First-principles data

formula	functional	P_s [μC/cm²]
alpha-lanthanum scandium borate	r²SCAN	0.0